Formula & Symmetry & Functional & Remark & Magnetic moment [μ_B/atom] \\
\hline
Al3Cu2Er3Ni & P-62m & r²SCAN & 4f moments left out & 0.00 \\
Fe47Ge16Zn & I4/mmm & r²SCAN & - & 1.92 \\
C16O48Ti7V & P-1 & r²SCAN & the magnetic order is undecided & 0.01 \\
ScTa(AsO4)2(SO4) & Cc & r²SCAN & - & 0.00 \\